Computed values

With HSE06 hybrid DFT, we obtain for HfTi₅Rh₈In₂ (space group P2/m) a calculated band gap of 0.00 eV.